{"formula": "MnGe2", "sg": "C2/m, no. 12", "xc": "DFT (r2SCAN)", "mean Mn spin magnetic moment including the spin polarization it induces [Bohr magnetons]": 2.6}
{"formula": "AlCrWO6", "sg": "P-31c", "xc": "r2SCAN+U", "mean Cr spin magnetic moment including the spin polarization it induces [Bohr magnetons]": 3}
{"formula": "C8H16CuF6N4O4V", "sg": "P2/c, no. 13", "xc": "r2SCAN+rVV10", "mean Cu spin magnetic moment including the spin polarization it induces [Bohr magnetons]": 1, "mean V spin magnetic moment including the spin polarization it induces [Bohr magnetons]": 1}
{"formula": "AgNiSe2", "sg": "R-3m, no. 166", "xc": "DFT (r2SCAN)", "mean Ni spin magnetic moment including the spin polarization it induces [Bohr magnetons]": 0.94}
{"formula": "Sr10MgRu4O20", "sg": "I4/m", "xc": "DFT (r2SCAN)", "remark": "With all its spins parallel, the crystal lies 35 meV per spin above this order in r2SCAN, which is far less than in the model. So its spins don't follow the model, and none of these values can be relied on", "mean Ru spin magnetic moment including the spin polarization it induces [Bohr magnetons]": 2.21}
{"formula": "titanium metaphosphate (TiP3O9)", "sg": "Cc, no. 9", "xc": "r2SCAN+U", "mean Ti spin magnetic moment including the spin polarization it induces [Bohr magnetons]": 1}
{"formula": "Lu2Ir2O7", "sg": "Fd-3m", "xc": "DFT (r2SCAN)", "mean Ir spin magnetic moment including the spin polarization it induces [Bohr magnetons]": 0.99}
{"formula": "VCr2Mn", "sg": "Immm", "xc": "DFT (r2SCAN)", "remark": "With all its spins parallel, the crystal lies 205 meV per spin above this order in r2SCAN, which is far less than in the model. So its spins don't follow the model, and none of these values can be relied on; may be wrong, to judge by measurements", "mean V spin magnetic moment including the spin polarization it induces [Bohr magnetons]": 2.16, "mean Cr spin magnetic moment including the spin polarization it induces [Bohr magnetons]": 2.64, "mean Mn spin magnetic moment including the spin polarization it induces [Bohr magnetons]": 2.95}
{"formula": "CsFeIrO6", "sg": "P312, no. 149", "xc": "DFT (r2SCAN)", "mean Fe spin magnetic moment including the spin polarization it induces [Bohr magnetons]": 2.62}
{"formula": "La2FeRhSi2", "sg": "P-4m2, no. 115", "xc": "DFT (r2SCAN)", "remark": "With all its spins parallel, the crystal lies 21 meV per spin above this order in r2SCAN, which is far less than in the model. So its spins don't follow the model, and none of these values can be relied on", "mean Fe spin magnetic moment including the spin polarization it induces [Bohr magnetons]": 1.94}
{"formula": "Tl2CoBr4", "sg": "P21/m, no. 11", "xc": "r2SCAN+U+rVV10", "mean Co spin magnetic moment including the spin polarization it induces [Bohr magnetons]": 3}
{"formula": "chromium monoboride (CrB)", "sg": "Cmcm, no. 63", "xc": "DFT (r2SCAN)", "remark": "With all its spins parallel, the crystal lies 7.7 meV per spin above this order in r2SCAN, which is far less than in the model. So its spins don't follow the model, and none of these values can be relied on", "mean Cr spin magnetic moment including the spin polarization it induces [Bohr magnetons]": 0.57}